Simulation summary

We ran r²SCAN+rVV10 + transition-state theory with a kT/h prefactor on a Si dangling bond (backed by three Si, a model of the Pb1 centre) near the interface of interface between SiO2 and Si(001) (0.6 Å into the Si from interface 2, total charge 0, reaction: Si-H + H2O → Si-OH + H2) (remark: one path at one site in one model; the products have a lower arrangement; not checked against measurements) and found that its decadic logarithm of the ZPVE-corrected rate constant of the reverse reaction in s⁻¹ at 125 °C is -5.8 and its decadic logarithm of the ZPVE-corrected rate constant of the reverse reaction in s⁻¹ at 400 °C is 2.1.

When an unsaturated bond on a Si atom bonded to three other Si atoms, close to the interface of Al2O3 on Si(001) (0.9 Å into the Si from interface 1, the upper (001) face of Si against Al2O3, total charge 0, reaction: Si-H → bare Si + H in a nearby bond) is calculated with RPBE + transition-state theory with a kT/h prefactor (remark: one path at one site in one model; the products have a lower arrangement; the same calculation in HSE06 missed its lab check), the decadic logarithm of the ZPVE-corrected rate constant of the reverse reaction in s⁻¹ at 125 °C is 9.7 and the decadic logarithm of the ZPVE-corrected rate constant of the reverse reaction in s⁻¹ at 400 °C is 11.2.

We ran HISS + transition-state theory with a kT/h prefactor on an N vacancy near the interface of Si3N4 on the polar faces of GaN (1.4 Å into the GaN from interface 1, the Ga face, (0001), of GaN against Si3N4, total charge +1, reaction: the N vacancy + H2 → 2 H on its cations) (remark: one path at one site in one model; not checked against measurements) and found that its decadic logarithm of the ZPVE-corrected rate constant of the reverse reaction in s⁻¹ at 125 °C is -15.3 and its decadic logarithm of the ZPVE-corrected rate constant of the reverse reaction in s⁻¹ at 400 °C is -3.5.

When V_O near the a-SiO2/1L-MoS2 interface (2.5 Å into the amorphous SiO2 from interface 1, total charge +1, reaction: Si-H-Si → Si-Si + H on a nearby anion) is calculated with r²SCAN+rVV10 + transition-state theory with a kT/h prefactor (remark: one path at one site in one model; may include a change elsewhere in the stack; the products have a lower arrangement; not checked against measurements), the decadic logarithm of the ZPVE-corrected rate constant of the reverse reaction in s⁻¹ at 125 °C is -11.1 and the decadic logarithm of the ZPVE-corrected rate constant of the reverse reaction in s⁻¹ at 400 °C is -1.0.

When host O atom near the interface of a-SiO2 on a-InGaZnO4 (model 2) (3.4 Å into the amorphous InGaZnO4 from interface 2, total charge +1, reaction: O-H → H on another O, sought towards the channel's middle) is calculated with HISS + transition-state theory with a kT/h prefactor (remark: one path at one site in one model; an end point may not be fully relaxed; the products have a lower arrangement; not checked against measurements), the decadic logarithm of the ZPVE-corrected rate constant of the reverse reaction in s⁻¹ at 125 °C is 0.4 and the decadic logarithm of the ZPVE-corrected rate constant of the reverse reaction in s⁻¹ at 400 °C is 5.8.

We ran HISS + transition-state theory with a kT/h prefactor on host-network oxygen near the interface of a-InGaZnO4 covered by a-Al2O3 (2.4 Å into the amorphous InGaZnO4 from interface 1, total charge +1, reaction: O-H → H on another O, sought towards the channel's middle) (remark: one path at one site in one model; may include a change elsewhere in the stack; the products have a lower arrangement; not checked against measurements) and found that its decadic logarithm of the ZPVE-corrected rate constant of the reverse reaction in s⁻¹ at 125 °C is 9.1 and its decadic logarithm of the ZPVE-corrected rate constant of the reverse reaction in s⁻¹ at 400 °C is 10.9.

We ran HSE06 + transition-state theory with a kT/h prefactor on an interface-adjacent O vacancy for o-Hf0.5Zr0.5O2(100) on a-SiO2 (1.8 Å into the orthorhombic Hf0.5Zr0.5O2 from interface 2, total charge +1, reaction: H in the O vacancy → the vacancy + H on a nearby anion) (remark: one path at one site in one model; an end point may not be fully relaxed; may include a change elsewhere in the stack; not checked against measurements) and found that its decadic logarithm of the ZPVE-corrected rate constant of the reverse reaction in s⁻¹ at 125 °C is 2.7 and its decadic logarithm of the ZPVE-corrected rate constant of the reverse reaction in s⁻¹ at 400 °C is 7.1.

We ran r²SCAN+rVV10 + transition-state theory with a kT/h prefactor on a Si dangling bond (backed by three O) near the interface of SiO2 on Si0.5Ge0.5(001) strained to Si (3.6 Å into the amorphous SiO2 from interface 2, total charge 0, reaction: Si• + H2O → Si-OH + H) (remark: one path at one site in one model; an end point may not be fully relaxed; not checked against measurements) and found that its decadic logarithm of the ZPVE-corrected rate constant of the reverse reaction in s⁻¹ at 125 °C is 3.3 and its decadic logarithm of the ZPVE-corrected rate constant of the reverse reaction in s⁻¹ at 400 °C is 7.4.

When a near-interface Si dangling bond with three Si neighbours in HfO2/SiO2/Si(001) (0.6 Å into the Si from interface 4, the lower (001) face of Si against SiO2, total charge 0, reaction: Si• + NH3 → Si-NH2 + H) is calculated with HISS + transition-state theory with a kT/h prefactor (remark: one path at one site in one model; the bonds that change differ from those named; the released atom ends up bonded, not free; the products have a lower arrangement; not checked against measurements), the decadic logarithm of the ZPVE-corrected rate constant of the reverse reaction in s⁻¹ at 125 °C is 7.4 and the decadic logarithm of the ZPVE-corrected rate constant of the reverse reaction in s⁻¹ at 400 °C is 9.9.

When an O vacancy near the interface of amorphous Al2O3 on amorphous InGa3Zn2O8 (1.7 Å into the amorphous InGa3Zn2O8 from interface 2, total charge +1, reaction: H in the O vacancy → the vacancy + H on a nearby anion) is calculated with HISS + transition-state theory with a kT/h prefactor (remark: one path at one site in one model; an end point may not be fully relaxed; the path dips below its end; not checked against measurements), the decadic logarithm of the ZPVE-corrected rate constant of the reverse reaction in s⁻¹ at 125 °C is -5.5 and the decadic logarithm of the ZPVE-corrected rate constant of the reverse reaction in s⁻¹ at 400 °C is 2.2.

When a threefold-coordinated C atom with one dangling bond and three Si neighbours, near the interface between Al2O3 and 4H-SiC(0001) (0.9 Å into the 4H-SiC from interface 2, the C face, (000-1), of 4H-SiC against Al2O3, total charge 0, reaction: C• + H2 → C-H + H) is calculated with r²SCAN + transition-state theory with a kT/h prefactor (remark: one path at one site in one model; the released atom ends up bonded, not free; the products have a lower arrangement; the same calculation in HSE06 missed its lab check), the decadic logarithm of the ZPVE-corrected rate constant of the reverse reaction in s⁻¹ at 125 °C is 10.4 and the decadic logarithm of the ZPVE-corrected rate constant of the reverse reaction in s⁻¹ at 400 °C is 11.7.

We ran HSE06 + transition-state theory with a kT/h prefactor on a dangling bond of N3≡Si• type near the Si3N4 interface with both polar faces of Al0.25Ga0.75N (5.1 Å into the amorphous Si3N4 from interface 2, the N face, (000-1), of Al0.25Ga0.75N against Si3N4, total charge 0, reaction: Si• + HF → Si-F + H) (remark: one path at one site in one model; a higher saddle may be missing; more than one step, with one saddle converged; not checked against measurements) and found that its decadic logarithm of the ZPVE-corrected rate constant of the reverse reaction in s⁻¹ at 125 °C is 4.9 and its decadic logarithm of the ZPVE-corrected rate constant of the reverse reaction in s⁻¹ at 400 °C is 8.4.

When an N dangling bond (backed by three Ga) near the interface of Al2O3 on GaN(0001) (1.0 Å into the GaN from interface 2, the N face, (000-1), of GaN against Al2O3, total charge 0, reaction: N• + H2 → N-H + H) is calculated with HISS + transition-state theory with a kT/h prefactor (remark: one path at one site in one model; not checked against measurements), the decadic logarithm of the ZPVE-corrected rate constant of the reverse reaction in s⁻¹ at 125 °C is 6.5 and the decadic logarithm of the ZPVE-corrected rate constant of the reverse reaction in s⁻¹ at 400 °C is 9.3.

We ran HISS + transition-state theory with a kT/h prefactor on a threefold-coordinated C atom on a top-layer Si site (three C neighbors, one dangling bond) near the polar 4H-SiC/SiO2 interface in model 4 (0.9 Å into the 4H-SiC from interface 1, the Si face, (0001), of 4H-SiC against SiO2, total charge +1, reaction: C-H + H on an anion → bare C + H2) (remark: one path at one site in one model; the same calculation in HSE06 missed its lab check) and found that its decadic logarithm of the ZPVE-corrected rate constant of the reverse reaction in s⁻¹ at 125 °C is -0.3 and its decadic logarithm of the ZPVE-corrected rate constant of the reverse reaction in s⁻¹ at 400 °C is 5.3.

We ran r²SCAN + transition-state theory with a kT/h prefactor on an N(Si)2 dangling-bond defect near the Si(001)/Si3N4 interface (3.1 Å into the amorphous Si3N4 from interface 1, total charge 0, reaction: N• + H2 → N-H + H) (remark: one path at one site in one model; the products have a lower arrangement; not checked against measurements) and found that its decadic logarithm of the ZPVE-corrected rate constant of the reverse reaction in s⁻¹ at 125 °C is 7.5 and its decadic logarithm of the ZPVE-corrected rate constant of the reverse reaction in s⁻¹ at 400 °C is 9.9.

We ran HISS + transition-state theory with a kT/h prefactor on host-network oxygen near the interface of a-In3GaZn2O8 covered by a-Al2O3 (6.7 Å into the amorphous In3GaZn2O8 from interface 2, total charge +1, reaction: O-H → H on another O, sought towards the channel's middle) (remark: one path at one site in one model; not checked against measurements) and found that its decadic logarithm of the ZPVE-corrected rate constant of the reverse reaction in s⁻¹ at 125 °C is 10.7 and its decadic logarithm of the ZPVE-corrected rate constant of the reverse reaction in s⁻¹ at 400 °C is 11.9.

We ran HSE06 + transition-state theory with a kT/h prefactor on a regular Al-O bond near the interface of amorphous Al2O3 on β-Ga2O3(-201) (1.7 Å into the amorphous Al2O3 from interface 1, total charge 0, reaction: among the atoms of Al-O + H2, a step that breaks Al-O and forms Al-H) (remark: one path at one site in one model; a more direct path may be much lower; an end point may not be fully relaxed; not checked against measurements) and found that its decadic logarithm of the ZPVE-corrected rate constant of the reverse reaction in s⁻¹ at 125 °C is 8.8 and its decadic logarithm of the ZPVE-corrected rate constant of the reverse reaction in s⁻¹ at 400 °C is 10.7.

When host-network oxygen near the interface of a-InGaZn4O7 covered by a-Al2O3 (5.1 Å into the amorphous Al2O3 from interface 2, total charge +1, reaction: O-H → H on another O, sought towards the channel's middle) is calculated with r²SCAN + transition-state theory with a kT/h prefactor (remark: one path at one site in one model; the products have a lower arrangement; not checked against measurements), the decadic logarithm of the ZPVE-corrected rate constant of the reverse reaction in s⁻¹ at 125 °C is 6.7 and the decadic logarithm of the ZPVE-corrected rate constant of the reverse reaction in s⁻¹ at 400 °C is 9.4.

When V_O defect in the interface region of a-HfO2 on a-In3GaZn2O8 (2.9 Å into the amorphous In3GaZn2O8 from interface 1, total charge +1, reaction: H in the O vacancy → the vacancy + H on a nearby anion) is calculated with HSE06 + transition-state theory with a kT/h prefactor (remark: one path at one site in one model; the products have a lower arrangement; not checked against measurements), the decadic logarithm of the ZPVE-corrected rate constant of the reverse reaction in s⁻¹ at 125 °C is 4.0 and the decadic logarithm of the ZPVE-corrected rate constant of the reverse reaction in s⁻¹ at 400 °C is 7.8.

We ran r²SCAN + transition-state theory with a kT/h prefactor on a Ga dangling bond (backed by three N) near the interface of SiO2 on the polar faces of Al0.25Ga0.75N (0.6 Å into the Al0.25Ga0.75N from interface 1, the metal face, (0001), of Al0.25Ga0.75N against SiO2, total charge 0, reaction: Ga• + HCl → Ga-Cl + H) (remark: one path at one site in one model; the released atom ends up bonded, not free; an end point may not be fully relaxed; may include a change elsewhere in the stack; more than one step, with one saddle converged; not checked against measurements) and found that its decadic logarithm of the ZPVE-corrected rate constant of the reverse reaction in s⁻¹ at 125 °C is 4.0 and its decadic logarithm of the ZPVE-corrected rate constant of the reverse reaction in s⁻¹ at 400 °C is 7.9.

We ran HISS + transition-state theory with a kT/h prefactor on Ge dangling bond back-bonded to two Ge and one O near the Al2O3/Ge(001) interface (0.3 Å into the Ge from interface 2, the lower (001) face of Ge against Al2O3, total charge 0, reaction: Ge• + HF → Ge-F + H) (remark: one path at one site in one model; the released atom ends up bonded, not free; not checked against measurements) and found that its decadic logarithm of the ZPVE-corrected rate constant of the reverse reaction in s⁻¹ at 125 °C is 10.6 and its decadic logarithm of the ZPVE-corrected rate constant of the reverse reaction in s⁻¹ at 400 °C is 11.8.

We ran LC-ωPBE + transition-state theory with a kT/h prefactor on three-coordinated Si bonded to one Ge, one O and one Si near the interface of HfO2/SiO2 on Si0.5Ge0.5(001) biaxially strained to Si (0.7 Å into the Si0.5Ge0.5 from interface 1, the upper (001) face of Si0.5Ge0.5 against SiO2, total charge 0, reaction: Si• + H2O → Si-OH + H) (remark: one path at one site in one model; the released atom ends up bonded, not free; the products have a lower arrangement; not checked against measurements) and found that its decadic logarithm of the ZPVE-corrected rate constant of the reverse reaction in s⁻¹ at 125 °C is 0.9 and its decadic logarithm of the ZPVE-corrected rate constant of the reverse reaction in s⁻¹ at 400 °C is 6.0.

When host-network oxygen near the interface of a-InGa3Zn2O8 covered by a-HfO2 (1.0 Å into the amorphous HfO2 from interface 1, total charge +1, reaction: O-H → H on another O, sought towards the channel's middle) is calculated with HSE06 + transition-state theory with a kT/h prefactor (remark: one path at one site in one model; not checked against measurements), the decadic logarithm of the ZPVE-corrected rate constant of the reverse reaction in s⁻¹ at 125 °C is 10.3 and the decadic logarithm of the ZPVE-corrected rate constant of the reverse reaction in s⁻¹ at 400 °C is 11.6.

When a threefold-coordinated Si atom with one dangling bond and three O neighbours, near the interface between SiO2 and Si0.75Ge0.25(110) strained to the Si lattice (4.3 Å into the amorphous SiO2 from interface 2, total charge 0, reaction: Si• + NH3 → Si-NH2 + H) is calculated with r²SCAN+rVV10 + transition-state theory with a kT/h prefactor (remark: one path at one site in one model; the bonds that change differ from those named; an end point may not be fully relaxed; the products have a lower arrangement; not checked against measurements), the decadic logarithm of the ZPVE-corrected rate constant of the reverse reaction in s⁻¹ at 125 °C is 9.3 and the decadic logarithm of the ZPVE-corrected rate constant of the reverse reaction in s⁻¹ at 400 °C is 11.0.